Computed values

With GGA-PBEsol, we obtain for Al$_2$AgTi(110) surface (P4/mmm, tetragonal) (4.1 Å film) a work function of 4.11 eV.